Computed values

At the rev-vdW-DF2 level, the band of the symmetric Si-O stretch of OH bonded to Si (one mode per cell) at the reacting site before the step O-H* + (O)2Hf(C5H5)(NMe2)* → (O)3Hf(C5H5)* + HNMe2 (earlier: HfCp(NMe2)3 binds at O-H and loses NMe2 as HNMe2, then the grafted group loses NMe2 as HNMe2 to another O-H) on amorphous SiO$_2$ surface model (OH coverage = 4.1 nm⁻²) (1.5 nm² cell) (remark: such values missed their lab check in r2SCAN+rVV10; one small patch, and a learned potential made the glass) shows a ν̃_harm of 875 cm-1.

According to DFT-r2SCAN, the ($\mathrm{Mg_{Ga}}$ + $\mathrm{Si_{Ga}}$) complex in GaN (gallium mononitride) (charge 0, C1 symmetry, local vibrational mode: the highest of 9, mainly a stretch of N-Si) has a ν$_{harm}$ of 836 cm-1, a harmonic frequency with the defect's ²⁸Si replaced by ³⁰Si of 829 cm-1 and a harmonic wavenumber after ¹⁴N → ¹⁵N isotope substitution at an N site 1.74 Å from the defect Si atom of 817 cm-1.

At the rev-vdW-DF2 level, the band of the N-H stretch of hydrogen-bonded NH2 bonded to Hf and Si (the higher in wavenumber of 2 such; one mode per cell) at the reacting site before the step N-H* + N-Hf(NH2)3* → (N)2Hf(NH2)2* + NH3 (earlier: HfCl4 binds at N-H and loses Cl as HCl, then NH3 replaces the grafted group's Cl with NH2, releasing HCl (three times)) on β-Si$_3$N$_4$(0001) functionalized with NH$_2$ at 6.0/nm² and NH at 6.0/nm² (1.5 nm² cell) (remark: such values missed their lab check in r2SCAN+rVV10) shows a ν̃_harm of 3239 cm-1.

At the rev-vdW-DF2 level, the band of the bend of OH bonded to two Hf (the lower in wavenumber of 2 such; 2 modes per cell) at the reacting site before the step O-H* + MoF6 → O-MoF5* + HF on hydroxylated monoclinic HfO2(-111), with 2.3 terminal OH and 2.3 bridging OH per nm² (1.3 nm² cell) (remark: such values missed their lab check in r2SCAN+rVV10; other bonds also changed, which the equation doesn't show) shows an intensity-weighted band center in the harmonic approximation of 939 cm-1.

According to rev-vdW-DF2, the band of the bend of OH bonded to Ga (mixed with the bend of OH bonded to Ga and In; bend of OH bonded to two Zn; one mode per cell) at the reacting site after the step O-AlCl2* + H2O → O-AlCl(OH)* + HCl (earlier: AlCl3 monomer binds at O-H and loses Cl as HCl) on amorphous InGaZnO$_4$ surface model (OH coverage = 6.9 nm⁻²) (1.2 nm² cell) (remark: such values missed their lab check in r2SCAN+rVV10; one small patch, and a learned potential made the glass; the product may have lower forms) has a ν̃_harm of 900 cm-1.

At the r²SCAN+rVV10 level, the band of the Hf-N stretch of N bonded to two C and Hf (mixed with the rock of CH3 bonded to C; 3 modes per cell) at the reacting site after the step Si-H* + Hf(NEtMe)4 → Si-Hf(NEtMe)3* + HNEtMe on H-saturated Si(100)-2×1 (two H per dimer, one on each Si) (1.2 nm² cell) (remark: the product may have lower forms) shows an intensity-weighted band center in the harmonic approximation of 580 cm-1 and an ω$_{harm}$ (D in place of H) of 504 cm-1.